Calculated properties

Within HISS, V_O with added S near the a-HfO2/a-In3GaZn2O8 interface (0.1 Å from interface 1 on the amorphous HfO2 side) (remark: one site in one model; shallow levels aren't counted; the defect moves or rebonds away from this site; includes a wider rearrangement of the stack; a more oxidized form may be more stable; its depth differs with its charge) is found to have a lowest-formation-energy charge state with the Fermi level at the valence band edge of amorphous In3GaZn2O8 of 6 e.